According to HSE06, a random substitutional alloy of LaV0.5Ti0.5O3 (#62) has a calculated band gap of 1.03 eV.
According to HSE06, a random substitutional alloy of Hf0.875Nb0.125O2 (#14) has a calculated band gap of 1.91 eV.
According to HSE06, a random substitutional alloy of AgIn0.35Al0.65Te2 (#122) has a calculated band gap of 1.64 eV.
According to HSE06, a random substitutional alloy of Zr0.619W0.381S2 (#164) has a calculated band gap of 0.56 eV.
At the HSE06 level, a random substitutional alloy of YV0.25Mn0.75O3 (#62) shows a calculated band gap of 1.50 eV.
According to r2SCAN+U+rVV10, FePtBr6 (#15) has a calculated band gap of 1.44 eV.
According to HSE06, a random alloy of CdGeAs1.25P0.75 (I-42d) has a calculated band gap of 0.94 eV.
According to HSE06, a random substitutional alloy of Gd0.75Y0.25VO4 (#141) has a calculated band gap of 4.52 eV.
According to HSE06, a random substitutional alloy of (Sr0.75Ca0.25)2CuO3 (#71) has a calculated band gap of 3.15 eV.
According to r²SCAN, AlRuO4 (#14) has a calculated band gap of 0.53 eV.
At the HSE06 level, a random alloy of YScO3 (Ia-3) shows a calculated band gap of 5.82 eV. When YScO3 (phase not stated) is measured, the band gap is 5.8 eV (film, co-sputtered on Ge).
At the r²SCAN level, D024 ThPd3 shows a calculated band gap of 0.00 eV.
According to HSE06, a random substitutional alloy of LaGdO3 (#206) has a calculated band gap of 5.01 eV.
At the HSE06 level, a random substitutional alloy of Mg0.143Zn0.857V2O6 (#12) shows a calculated band gap of 3.86 eV.
According to HSE06, a random alloy of Sr0.375Ca0.625V3O7 (Pnma) has a calculated band gap of 3.81 eV.
At the HSE06 level, a random alloy of GaN0.978Sb0.022 (F-43m) shows a calculated band gap of 2.06 eV.